{"formula": "Co_5 cluster on monolayer MoSe2", "case": "most stable structure located, not reacted with the substrate", "xc": "DFT-PBEsol", "remark": "the same calculation in r2SCAN+rVV10 missed its lab check; rests on an intact structure that is metastable against reacting with the surface", "energy released per atom when isolated adatoms aggregate into the cluster (positive if exothermic) [eV]": 0.69, "dissociation energy for loss of one atom as an isolated adatom [eV]": 0.96, "E_form per atom (vs. bulk metal) [eV]": 2.19, "average binding energy per atom of the supported cluster, free-atom reference (positive = bound) [eV]": 3.63, "energy cost of dividing into two surface-bound clusters with 3 and 2 atoms [eV]": 1.58}
{"formula": "bare α-Al2O3(0001)", "case": "surface Al atom (bonded to 3 O, and to I of the adsorbate; 0.8 Å above the adsorbate-free surface's top heavy atom; one of 3 alike) beside reacted SiI4 (split into I3Si (on Al and O) and I (on Al)), coverage 0.73 per nm²", "xc": "r2SCAN+rVV10", "remark": "other products may be lower", "shortest Al–O bond length [Å]": 1.71, "maximum bond distance r_max(Al–O) [Å]": 1.88, "surface–adsorbate Al–I bond length [Å]": 2.50}
{"formula": "amorphous Si3N4 with 4.3 NH2 and 4.3 NH per 100 Å² of surface", "case": "reaction [C11H19O2]* + Ru(tmm)(CO)3 → [C11H19O2]Ru(tmm)(CO)2* + CO (Ru(tmm)(CO)3 = tricarbonyl(trimethylenemethane)ruthenium) at a full inhibitor layer of 2,2,6,6-tetramethyl-3,5-heptanedione (enol) (bound by Hthd + NH2* → C11H19O2* + NH3; 1.7 per nm²), less one molecule per cell,, A = 1.16 nm² per cell", "xc": "optB88-vdW//r2SCAN+rVV10", "remark": "not checked against measurements; an unconfirmed saddle; its edge-sharing tetrahedra may be unusually reactive; one patch of a glass that a learned potential made; the reference layer relaxed to a lower form; the slab has a lower form", "transition-state energy relative to the separated reactants [eV]": 1.20, "transition-state energy relative to the adsorbed state [eV]": 2.15}
{"formula": "diamond cubic Si", "sg": "No. 227", "case": "Se–vacancy pair (V_Si–Se_Si), charge +1, spin 1/2, about Cs symmetry, nucleus: Si with 4 Si at 2.34 to 2.38 Å, 5.92 Å from the atom with the most spin, mean of 2 alike", "xc": "DFT-HSE06", "remark": "the isotropic part lacks core polarization", "Fermi-contact hyperfine coupling a for silicon-29 [MHz]": -18.0, "anisotropic ²⁹Si hyperfine constant b (A∥ = a + 2b) [MHz]": -3.28}
{"formula": "Al7GaN8", "sg": "No. 8", "case": "Co dopant on an Al site (Co_Al), alloy with ordered site occupancy, 2a crystallographic site with 4 adjacent nitrogen atoms, 1.90 Å away on average", "xc": "DFT-HSE06", "remark": "less sure for a partly filled d or f shell; the host's gap may be too narrow; this method missed its lab check", "(+/0) charge transition level above the VBM [eV]": 0.46, "(+/0) charge transition level below the CBM [eV]": 4.77, "(0/−) charge transition level above the VBM [eV]": 2.00, "(0/−) charge transition level below the CBM [eV]": 3.23}
{"formula": "bilayer of H-WSTe (Te-W-S from the bottom) on MoSe2 in AbA AbA stacking", "case": "bottom-up stacking notation, uppercase anions, strained into a commensurate 1×1 cell", "xc": "HSE06-D3(BJ) on r2SCAN+rVV10 geometries", "remark": "not checked against measurements; sensitive to the layer spacing, which this method didn't relax", "relative energy with respect to AbA BcB stacking [meV per unit cell]": 130.62}
{"formula": "pyridine adsorbed on bare rutile SnO2(110)", "case": "associative (non-dissociative) adsorption at 0.78 nm⁻²", "xc": "ωB97M-V//r2SCAN+rVV10", "remark": "depends on the slab's thickness", "adsorption energy, defined as E(adsorbate/surface) − E(surface) − E(free adsorbate) [eV]": -2.14}
{"formula": "alpha-quartz SiO2", "case": "Fe interstitial (Fe_i), q = +2, S = 2, approximate C1 symmetry", "xc": "DD-PBE0 on HSE06 geometries", "total spin-up minus spin-down population of the Fe atoms [electrons]": 3.79, "total spin-up minus spin-down population of the O atoms [electrons]": 0.21, "total spin-up minus spin-down population of the Si atoms [electrons]": 0.01}